DFT results

Li₃AlCl₆ (R3, no. 146) by r2SCAN+rVV10 => crystal density 2.32 g/cm3, decomposition energy (negative if stable) 23 meV per atom, atomisation energy per atom 3.65 eV per atom
RbSi₂P₃ (P-4m2, no. 115) by GGA-PBEsol => crystal density 3.00 g/cm3, electronic density of states at the Fermi level N(EF) 0.20 per eV per atom
NaCaTi₂SiO₆(PO₄) (C2, no. 5) by r2SCAN meta-GGA => crystal density 3.43 g/cm3, decomposition energy (negative if stable) 5 meV per atom, atomisation energy per atom 6.13 eV per atom
BaOs₄Sb₁₂ (Im-3, no. 204) by r2SCAN meta-GGA => crystal density 9.43 g/cm3, decomposition energy (negative if stable) -26 meV per atom, atomisation energy per atom 4.06 eV per atom, electronic density of states at the Fermi level N(EF) 0.75 per eV per atom
LaMg₂Ni (Cmcm, no. 63) by r2SCAN meta-GGA => crystal density 4.58 g/cm3, decomposition energy (negative if stable) -14 meV per atom, atomisation energy per atom 3.21 eV per atom, electronic density of states at the Fermi level N(EF) 0.61 per eV per atom
Na3Sm2(BO3)3 (C2) by r2SCAN meta-GGA => crystal density 4.61 g/cm3
CsPbBiS₃ (P3m1, no. 156) by r2SCAN+rVV10 => crystal density 6.14 g/cm3, atomisation energy per atom 3.45 eV per atom
gold cyanide (AuCN) (P6mm, no. 183) by optB86b-vdW => crystal density 7.39 g/cm3, decomposition energy (negative if stable) 404 meV per atom [measured: density = 7.2 g/cm³ (hexagonal, 298 K)]
silver(I) oxide (Ag₂O) (I4₁/amd, no. 141) by r2SCAN meta-GGA => crystal density 8.52 g/cm3, decomposition energy (negative if stable) 33 meV per atom, electronic density of states at the Fermi level N(EF) 0.33 per eV per atom [measured: Ag2O (Pn-3m): density = 7200 kg/m³]
rocksalt scandium monoselenide (Fm-3m, no. 225) by r2SCAN+rVV10 => crystal density 5.11 g/cm3, decomposition energy (negative if stable) 33 meV per atom, atomisation energy per atom 5.29 eV per atom, electronic density of states at the Fermi level N(EF) 0.59 per eV per atom
CsBrCl₄ (I4/mcm, no. 140) by r2SCAN+rVV10 => crystal density 2.80 g/cm3, decomposition energy (negative if stable) 103 meV per atom, atomisation energy per atom 2.11 eV per atom
Ba₆Sn₂Bi (P-62m, no. 189) by r2SCAN meta-GGA => crystal density 5.23 g/cm3, decomposition energy (negative if stable) 69 meV per atom, atomisation energy per atom 3.12 eV per atom, electronic density of states at the Fermi level N(EF) 0.57 per eV per atom